Calculations on a GdO24Y15(21-1) slab in No. 5 (outermost layer 3 O, subsurface 3 O, 3 O, 3 O and GdY5, from the bulk band edges) with DFT (r2SCAN) yield a conduction band minimum below the vacuum level of 1.6 eV.